adsorbate-free Ta(110), C atom (in C2H5Al; bonded to 2 H and Al, and to 3 Ta of the surface) of reacted AlMe3 (split into C2H5Al (on Ta), H (on Ta) and CH3 (on Ta)), coverage 0.81 per nm²
functional: r2SCAN+rVV10
remark: other products may be lower
smallest bond length d(C–H): 1.09 angstrom
largest bond length d(C–H): 1.15 angstrom
d_C-Al: 2.19 angstrom
distance from C to the nearest surface Ta atom: 2.17 angstrom
longest C–Ta bond length to the surface: 2.49 angstrom
vertical position with respect to the top non-H surface atom prior to adsorption: 1.7 angstrom

α-cristobalite SiO2(101) with 4.9 single silanols per nm², band of the Si-O stretch of OH bonded to Si (mixed with the motion of the slab's own bonds; the lower in wavenumber of 2 such; one mode per cell) at the reacting site before the step Al-O-H* + Hf(NMe2)4 → Al-O-Hf(NMe2)3* + HNMe2 (earlier: AlMe3 monomer binds at O-H and loses Me as CH4, then H2O replaces the grafted group's Me with OH, releasing CH4 (twice)), 1.6 nm² cell
functional: rev-vdW-DF2
remark: not checked against measurements
infrared intensity per cell for polarization perpendicular to the surface: 9.2 km/mol

isolated slab with 6 metal-atom layers built from bulk Fm-3m ZrO<sub>2</sub> in the (100) orientation, with 1 H2O taken up on each face per 26 Å² cell
functional: one-shot HSE06 on r2SCAN+rVV10 orbitals and geometries
remark: the same calculation in r2SCAN+rVV10 missed its lab check; the film left that phase as it relaxed, and what it became depends on the search; the bare film was held to its symmetry
average adsorption energy E<sub>ads</sub> per H<sub>2</sub>O molecule, referenced to the clean slab (negative if favourable): -3.647 eV

c-BN, Co<sub>B</sub>, net spin 2 μB at charge 0 and 3 μB at charge -1
functional: HSE
(0/1-) acceptor level above the valence band: 2.13 eV
(0/1-) acceptor level below the conduction band: 3.66 eV

Si(111):H with a single H on every topmost Si atom, surface Si atom (bonded to H and 3 Si, and to B of the adsorbate; level with the adsorbate-free surface's top heavy atom) beside intact adsorbed BH3, coverage 0.87 per nm²
functional: r2SCAN+rVV10
d_Si-H: 1.66 angstrom
smallest bonded Si–Si distance: 2.35 angstrom
largest bonded Si–Si distance: 2.37 angstrom
Si(surface)-B(adsorbate) bond distance: 2.22 angstrom

β-Si3N4(0001) with 6.0 NH2 and 6.0 NH per nm², band of the bend of CH bonded to two C and Ru (the 4th highest in wavenumber of 4 such; 5 modes per cell) at the reacting site after the step N-H* + RuCp2 → N-Ru(C5H5)* + CpH, 1.5 nm² cell
functional: r2SCAN+rVV10
remark: the product may have lower forms
contribution of the assigned motion to the band: 76 %

Ga-Zn-O in the amorphous phase (Ga:Zn at. ratio 5:1), Ga atom (neighbours O at 1.94, 1.95, 2.06 and 2.12 Å; H at 1.53 Å; nearest metal Ga at 3.06 Å; 1.53 Å from the defect) at an O vacancy holding two H (charge 0; as two H on metals; the missing O was bonded to 3 Ga; nearest metals Ga at 1.9 Å, Ga at 2.1 Å, Ga at 2.6 Å, Ga at 3.0 Å and Ga at 3.4 Å)
functional: HSE06 on r2SCAN geometries
remark: such values missed their lab check; a learned potential made the glass
⁷¹Ga QCC (C_Q): -27.0 MHz
quadrupole asymmetry parameter η: 0.81

Pca2_1 HfO<sub>2</sub> (100) slab in vacuum (6 cation layers), polar axis c, 1×2 cell, bare, doped with 1 Nb for Hf and 1 N for O per 51 Å² cell, dopants in the outermost cation layer
functional: LDA on r2SCAN+rVV10 geometries
remark: the same calculation in r2SCAN+rVV10 missed its lab check; the doped film is only metastable; the doped film is only metastable with the dopants in the middle
segregation energy from the film center, negative if favorable: -0.826 eV per Nb